| formula | symmetry | case | method | remark | substitution energy [eV] |
|---|---|---|---|---|---|
| Ba1 P3 | C2/m | As_P (3-fold site), substitution level 1/24 | r2SCAN+rVV10 | - | 0.28 |
| Br1 Cl2 O1 Ta1 | C2/m | Te_Cl (2-fold site), substitution level 1/12 | r2SCAN+D3(BJ) | - | 2.90 |
| Pt3In2 | P63/mmc | Sr substituting for In (site 1 of 3), 1 in 16 | PBEsol | doubtful | 0.19 |
| LaGa2Al2 | I4/mmm | Ba substituting for La, 1 in 9 | PET-MAD-S 1.6 (machine-learned potential) | - | 0.66 |
| InGa2N3 | Pmn21 | Cd substituting for In, 1 in 4 | BEEF-vdW | - | 1.98 |
| ordered In1.5Al0.5O3 | P-6m2 | P_O (next to 4 In), substitution level 1/18 | MACE-MPA-0 (machine-learned potential) | - | 4.09 |
| Br6 Cs2 Fe1 Na1 | I4/mmm | Ba_Cs, substitution level 1/6 | PBEsol | not the ground state | -2.22 |
| Ag1 Cu2 In2 Ni1 | P3m1 | Pd_Ag, substitution level 1/6 | PBEsol | - | -0.75 |